First-principles data

solution-phase equilibrium C6H5O3⁻ + [Ni(H2O)6]²⁺ ⇌ [Ni(C6H5O3)(H2O)4]⁺ + 2 H2O (solvent: water), ligand, in any protonation state: maltolate
functional: r²SCAN-D4/SMD//B3LYP-D4 with 12 explicit outer waters
remark: the same calculation in ωB97M-V/SMD missed its lab check; the method's mean absolute error on like measurements is 1.9 log units
log10 of the complex formation constant at 25 °C: 9.9

conversion of aqueous [Ru(H2PO4)(H2O)5]²⁺ to [Ru(H2PO4)2(H2O)4]⁺ by uptake of H2PO4⁻ and loss of H2O, ligand, in any protonation state: phosphate
functional: LC-ωPBE-D3(BJ)/SMD//B3LYP-D4 with no outer waters
remark: the same calculation in ωB97M-V/SMD missed its lab check; the method's mean absolute error on like measurements is 8.8 log units
log10 of the complex formation constant at 25 °C: 11.9